DFT results

- aluminium oxide hydroxide (P2_1): HSE06 hybrid DFT calculated direct band gap 6.39 eV
- RuMgLi2H6 (P-31m): r2SCAN meta-GGA crystal density 2.32 g/cm³, signed distance to the hull of all other phases (positive above) 14 meV atom⁻¹, atomization energy per atom 2.95 eV atom⁻¹
- Rb2RuCl4F2 (C2/m): r²SCAN+rVV10 largest local moment 1.14 μ_B, saturation magnetization 0.00 T, energy change from FM to the most stable non-FM ordering -2 meV per magnetic atom
- Tl10Cd2Cs5 (C2/m): r²SCAN+rVV10 crystal density 7.53 g/cm³, signed distance to the hull of all other phases (positive above) 8 meV atom⁻¹, atomization energy per atom 1.95 eV atom⁻¹, total density of states (TDOS) at E_F 0.22 per eV per atom